Simulation summary

Q: What does HISS give for Pd substituting for Rh in Rh2CuSi (Fm-3m) (1 in 16)?
A: The density of states within about 0.4 eV of the Fermi energy is 0.218 states/eV per atom.